First-principles data

crystal	case	theory	remark	result
cyclo[C(CH2CH3)CH2CH2CH2CH2CH]* → cyclo[C(CH2CH3)CH2CH2CH2CHCH]* + H* on Ru(10-11)	-	RPBE//rev-vdW-DF2	the reactant is unbound in this method, so this means little	intrinsic activation energy of the surface step, from the adsorbed reactant 0.25 eV
oxygen vacancy near the a-SiO2/a-InGaZnO4 interface (model 2)	interface 1, depth 4.2 Å into a-InGaZnO4, 3 gallium neighbors	DFT-HSE06	one site in one model	net spin polarization N↑ − N↓ in charge state +1 1 Bohr magnetons; minimum Ga–Ga distance across the vacancy (q = +1) 3.29 Å; peak single-atom spin from Hirshfeld population analysis, on Ga, in the +1 charge state 0.36 Bohr magnetons
Σ99 (7 7 10)[1-10] symmetric tilt grain boundary in bcc Ta	-	PBEsol + SOC + Landauer transport	the same calculation in r2SCAN missed its lab check; may depend on the cell's size	AR 0.629 fΩ m²; mean probability of electron backscattering at the interface 52.5 %; G/A (Landauer) 0.8346 ×10¹⁵ S/m²
pseudomorphic osmium on nickel (111)	-	rev-vdW-DF2	the same calculation in r2SCAN+rVV10 missed its lab check on wetting; the program warned about an electronic state	layer-resolved formation energy per atom, ML 2, relative to unstrained bulk metal 1.12 eV; layer-resolved formation energy per atom, ML 3, relative to unstrained bulk metal 1.15 eV
alpha-quartz silicon dioxide	(F_{i} + F_{O}) complex, charge -1, spin 1/2, about C1 symmetry, nucleus: O with 2 Si at 1.59 to 1.69 Å, 3.95 Å from the atom with the most spin	r2SCAN on HSE06 geometries	this charge is never the stable one; in a test radical the isotropic part was over 25% off the all-electron value	isotropic hyperfine interaction with the oxygen-17 nucleus -5.72 MHz; axial component of the ¹⁷O hyperfine tensor, (A∥ − A_iso)/2 -1.28 MHz
elementary step Si2H6* → SiH3SiH2* + H* on the Si-terminated (210) surface of TiSi (cell with b < c < a)	-	RPBE//rev-vdW-DF2	an adsorbate has partly split; the barrier may be far too high, as the path may not begin at the reactant's lowest pose	intrinsic activation energy of the surface step, from the adsorbed reactant 0.49 eV
silicon (100) (clean p(2×2) buckled-dimer starting surface, added fluorine coverage 13.5 nm⁻²)	one impact of a neutral 25 eV Ar atom, θ = 0° from the surface normal, impact parameter b = 0.72 Å (F, height 1.0 Å) and 1.81 Å (Si, depth 0.2 Å), T_slab = 0 K, depth = 0 at the topmost host atom, negative above	r2SCAN molecular dynamics	one trajectory, not a mean	PE gain (t = 1.2 fs) -0.01 eV; PE gain (t = 7.1 fs) 0.11 eV; PE gain (t = 13.1 fs) 1.53 eV; PE gain (t = 19.6 fs) 7.65 eV; PE gain (t = 21.1 fs) 8.69 eV; PE gain (t = 30.2 fs) 5.74 eV
the first transition state in the aqueous cleavage of the Sn-O bond of Sn(OH)2F-OSn(OH)3 (a cluster model of SnO2) by HF	3 further explicit waters, etchant at 1 mol/L, a path on which the metal first binds the new group; at this point: Sn-F forms and 2 H transfers	B3LYP-D4/C-PCM	-	r(Sn–O_leaving) 2.149 Å; magnitude of the unstable-mode frequency 57 cm⁻¹; Sn···F distance for the bond being formed 3.090 Å; forming bond–leaving group bond angle 78 degrees